Simulation summary

Crystal, Space group, Case, Theory, Remark, Result
tetragonal Ta2Pt3, #139, -, DFT-LDA, -, average DOS within approximately ±0.2 eV of the Fermi level 0.554 states/eV per atom
C15 YIr2, Fd-3m, -, r²SCAN, -, average DOS within approximately ±0.2 eV of the Fermi level 0.627 states/eV per atom
tetragonal SiC, #115, -, PBEsol+SOC, -, average DOS within approximately ±0.2 eV of the Fermi level 0.241 states/eV per atom
orthorhombic Pd2GeSb, #26, on the lattice of Rh2GeSb, r²SCAN, -, average DOS within approximately ±0.2 eV of the Fermi level 0.423 states/eV per atom
orthorhombic CuMo5, #65, on the lattice of TiMo5, GGA-PBEsol, -, average DOS within approximately ±0.2 eV of the Fermi level 1.234 states/eV per atom
cubic Rh7Ga, #225, on the lattice of Co7Ga, MS-B86bl, doubtful, average DOS within approximately ±0.2 eV of the Fermi level 0.783 states/eV per atom
tetragonal RhPtAl2, #123, -, GGA-PBEsol, -, "average DOS within approximately ±0.2 eV of the Fermi level 0.258 states/eV per atom; Fermi velocity averaged over the Fermi surface 8.662 10⁵ m/s; VRH shear modulus G 87.67 GPa; Young's modulus (Voigt–Reuss–Hill average) 230.8 GPa; Drude ħω_p (rms average over x, y and z) 6.669 eV; ab-plane unscreened plasma frequency 5.091 eV"
VAl2, P6/mmm, -, TM, -, average DOS within approximately ±0.2 eV of the Fermi level 1.022 states/eV per atom; Fermi velocity averaged over the Fermi surface 2.201 10⁵ m/s
Ta3InB, Pm-3m, -, HSE, -, average DOS within approximately ±0.2 eV of the Fermi level 0.883 states/eV per atom; stiffness matrix element C11 97.85 GPa; stiffness matrix element C12 238.8 GPa; stiffness matrix element C44 -39.59 GPa
trigonal Y2ZrN3, #164, -, GGA-PBEsol, -, average DOS within approximately ±0.2 eV of the Fermi level 0.189 states/eV per atom; VRH shear modulus G 147.4 GPa; Young's modulus (Voigt–Reuss–Hill average) 356.2 GPa; stiffness matrix element C11 392.2 GPa; stiffness matrix element C12 103.3 GPa; stiffness matrix element C13 111.6 GPa
rhombohedral Sc2Rh3In2, #166, -, HSE12s, -, average DOS within approximately ±0.2 eV of the Fermi level 0.399 states/eV per atom
orthorhombic TiNbRu3Ga, #38, -, mTASK, -, average DOS within approximately ±0.2 eV of the Fermi level 0.146 states/eV per atom